Within optB88-vdW, ordered PtSi0.5Ge1.5 (P3m1) is found to have a formation enthalpy of -0.07 eV atom⁻¹.
When GaAsO4 (P3121) is measured, the formation enthalpy is -240.6 kcal/mol (298 K). Within r2SCAN, GaAsO4 (F-43m) is found to have a formation enthalpy of -1.52 eV atom⁻¹.
Within r2SCAN, Na2BaSiSe4 (I-42m) is found to have a formation enthalpy of -1.38 eV atom⁻¹.
HfTaTi2N4 (I4/mmm) was studied in r2SCAN, where its formation enthalpy equals -1.70 eV atom⁻¹.